First-principles data

B-decorated Σ5 (210)[001] symmetric tilt GB in face-centred cubic Cu, interstitial, 3.5 solute atoms per nm² | DFT (r2SCAN) | minimum B–Cu separation: 2.10 Å | Bader charge on the boron solute: -0.37 e | expansion normal to the boundary relative to the clean boundary: 0.17 Å